DFT results

With r2SCAN meta-GGA, we obtain for wurtzite BP (P63mc) (+0.8% uniaxial strain along [11-20]) a lattice constant a of 3.192 Å, a lattice constant c of 5.289 Å, a density of 2.961 g/cm³, a mean distance to the nearest neighbour of 1.958 Å, a shortest distance from B to its first shell of neighbours of 1.958 Å and a longest distance from B to its first shell of neighbours of 1.980 Å. In the lab, unstrained BP (F-43m) shows a density of 2.9 g/cm³.
With r2SCAN meta-GGA, we obtain for CoCu3 (R-3m, no. 166) (on the lattice of CoPt3) a mean distance to the nearest neighbour of 2.726 Å and a mean distance from the Cu site to its 12 nearest neighbours of 2.735 Å.
Calculations on IrSnTe (P2_1/c, no. 14) with DFT (PBEsol) yield a lowest optical phonon at the zone centre (negative if imaginary) of 68.15 cm⁻¹.
With rVV10, we obtain for CdGe2I6 (C2/m, no. 12) a volume of 36.7 Å³/atom.
Calculations on wurtzite ZnTe (P63mc) with DFT-LDA yield an energy relative to the zinc blende structure of 6.89 meV/atom.
Calculations on RhCoP (P4/nmm) with PET-OMat-S (machine-learned potential) yield an elastic constant C44 of 76.94 GPa, a Poisson's ratio (Hill average) of 0.318, a longitudinal speed of sound in a polycrystal of 6.260 km/s, a transverse speed of sound in a polycrystal of 3.232 km/s and an elastic Debye temperature of 470.0 K.
Calculations on CdIn2SnO6 (R-3, no. 148) with PBEsol+D3 yield an electron effective mass of 0.16 m_e.
With AK13, we obtain for SrCd2O3 (Immm, no. 71) (on the lattice of SrZn2O3) a calculated smallest direct gap of 2.330 eV.
Calculations on HfRuNiSi2 (I-4m2, no. 119) with r2SCAN meta-GGA yield a formation energy of -0.75 eV/atom.
With DFT (PBEsol), we obtain for In4N3Sb (Pm, no. 6) a volume of 19.1 Å³/atom.
Calculations on Pb3Sn2ZnTe6 (C2/m, no. 12) with r2SCAN meta-GGA yield a calculated smallest direct gap of 0.575 eV.
With PET-OMAD-S (machine-learned potential), we obtain for ordered Mg0.5Hg0.5Se0.75S0.25 (Pm, no. 6) a volume of 26.5 Å³/atom.
With TM, we obtain for Cd4Hg2STe5 (P3m1, no. 156) a volume of 32.9 Å³/atom.
Calculations on Au5BiF8 (C2/m) with DFT (PBEsol) yield a formation energy of -0.87 eV/atom.
With HISS+SOC, we obtain for La2SSeH2 (P-3m1, no. 164) (on the lattice of Y2SSeH2) a calculated smallest direct gap of 3.469 eV.
With WC, we obtain for SrAlF6 (Fm-3m) a density of states within about 0.2 eV of the Fermi level of 1.651 states/eV per atom.
With r2SCAN+D3(BJ)-ATM, we obtain for NaLiH4O2BrI (Pm, no. 6) a volume of 15.4 Å³/atom.
With DFT (PBEsol), we obtain for GdIr2Ga2 (I4/mmm) (-2% uniaxial strain along [001]) a density of states within about 0.2 eV of the Fermi level of 0.506 states/eV per atom, a spin polarisation near the Fermi level of -15.97 %, a largest spin moment on one atom of 7.028 μB, an energy relative to the unstrained cell of 3.191 meV/atom and a uniaxial stress, positive in tension of -3.007 GPa.
With r2SCAN meta-GGA, we obtain for ordered GaP0.25Sb0.75 (R3m, no. 160) (on the lattice of Ga4PAs3) a density of states within about 0.2 eV of the Fermi level of 0.023 states/eV per atom.
With MACE-MPA-0+D3(BJ) (machine-learned potential), we obtain for In2Ga4TeS3Se2 (Cm) a volume of 25.8 Å³/atom.
With r2SCAN meta-GGA, we obtain for Sr2CP2ClBr (Cm, no. 8) a calculated band gap of 1.78 eV.
With DFT (PBEsol), we obtain for Sc2RuPd (P4/mmm, no. 123) (on the lattice of Sc2RuNi) a density of states within about 0.2 eV of the Fermi level of 0.312 states/eV per atom, a Drude plasma energy (mean over directions) of 4.318 eV, a Drude plasma energy (in the basal plane) of 3.894 eV, a Drude plasma energy (along c) of 5.061 eV, a resistivity times mean free path, ρλ (mean over directions) of 18.06 10⁻¹⁶ Ω m² and a resistivity times mean free path, ρλ (in the basal plane) of 20.97 10⁻¹⁶ Ω m².
With DFT (PBEsol), we obtain for Ti6Ga2C (P4/mmm, no. 123) (+1% uniaxial strain along [001]) a density of states within about 0.2 eV of the Fermi level of 1.016 states/eV per atom, an energy relative to the unstrained cell of 0.696 meV/atom and a uniaxial stress, positive in tension of 1.465 GPa.
Calculations on ordered In0.375Ga0.625Se0.625S0.375 (P3m1, no. 156) with r2SCAN+rVV10 (remark: doubtful: it includes the strain energy of another functional's geometry) yield a formation energy of -0.68 eV/atom.